{"compound": "Ga4Al2N3P3", "space_group": "#3", "method": "DFT-LDA", "computed energy separation between the highest filled and lowest empty states [eV]": 0.000}
{"compound": "In5AlAs3Sb3", "space_group": "Pm", "system": "neutral As vacancy (site 1 of 3), 24-atom cell, from the pure elements", "method": "DFT-LDA", "remark": "doubtful: it includes the strain energy of another functional's geometry", "defect formation energy [eV]": 2.30}
{"compound": "Hf5TiN5", "space_group": "#12", "system": "(100) surface plane, 14.1 Å thin film", "method": "r2SCAN+SOC", "vacuum work function [eV]": 3.33}
{"compound": "Ru6Co8CuAg", "space_group": "#1", "method": "PET-OMat-S (machine-learned potential)", "Hill-averaged shear modulus GH [GPa]": 88.35, "Hill-averaged Young's modulus [GPa]": 230.1, "maximum phonon frequency at Γ (simulation cell) [1/cm]": 279.0, "mixing energy relative to Ru3Co4Ag and Ru3Co4Cu in the Cm structure [meV/atom]": 3.070, "polycrystalline Poisson's ratio ν (Hill average)": 0.302, "polycrystalline P-wave velocity [km/s]": 5.497}
{"compound": "Pd8Au3", "system": "(100) film, approx. thickness: 8 Å, orientation: {510} (parent cubic basis), substitution: Ag for outermost Pd", "method": "HSE06 hybrid DFT", "computed bandgap energy [eV]": 0.00}
{"compound": "NbRhCu4", "space_group": "F-43m", "system": "Ir substituting for Rh, 1 in 4", "method": "vdW-DF2", "DOS within ~0.4 eV of EF [states/eV per atom]": 0.378}
{"compound": "Sc2Al", "space_group": "P63/mmc", "method": "DFT-LDA", "DOS within ~0.4 eV of EF [states/eV per atom]": 1.175}
{"compound": "TiTaNb2Co8", "space_group": "P-4m2", "system": "Pb substituting for Nb, 1 in 4", "method": "GGA-PBEsol", "DOS within ~0.4 eV of EF [states/eV per atom]": 1.407, "DOS spin polarization near EF [%]": -14.12, "max. atomic spin moment ms [μ_B]": 0.419}
{"compound": "PtNiF2", "space_group": "#166", "system": "(11-20) surface plane, 8.4 Å thin film", "method": "HSE06 hybrid DFT", "remark": "doubtful", "vacuum work function [eV]": 4.39}
{"compound": "K2Pb2Ge2O7", "space_group": "#147", "system": "neutral vacant oxygen site (4-fold site), supercell of 26 atoms", "method": "HISS", "computed largest spacing between adjacent energy levels near the Fermi level [eV]": 3.100, "computed energy separation between the highest filled and lowest empty states [eV]": 3.100}
{"compound": "BiSbTe3", "space_group": "#31", "system": "sheet, 1L", "method": "HISS", "electron band mass [m_e]": 0.13}
{"compound": "Y4Ag", "space_group": "#87", "method": "r2SCAN meta-GGA", "unit cell dimension a [Å]": 8.940, "c [Å]": 3.690}
{"compound": "WSn3S4Se4", "space_group": "#160", "system": "phosphorus-on-sulfur substitution (next to 3 Sn), 1 out of 8", "method": "GGA-PBEsol", "remark": "doubtful: the average over energy may be far from the value at the Fermi level itself, and can even change the other way", "DOS within ~0.4 eV of EF [states/eV per atom]": 0.429}
{"compound": "Sr3Cu2Fe2As4", "space_group": "#164", "system": "europium-on-strontium substitution (next to 6 As and 6 Cu), 1 out of 9", "method": "GGA-PBEsol", "DOS within ~0.4 eV of EF [states/eV per atom]": 0.759, "DOS spin polarization near EF [%]": 3.47, "total magnetization of the cell [μ_B]": 20.24, "max. atomic spin moment ms [μ_B]": 6.758}
{"compound": "GaAlP2", "space_group": "P3m1", "system": "neutral Al vacancy, 36-atom cell, from the pure elements", "method": "PET-OMat-S (machine-learned potential)", "defect formation energy [eV]": 4.96}
{"compound": "CoCrS2Br2", "space_group": "P21/m", "method": "r2SCAN+rVV10", "electron band mass [m_e]": 0.68}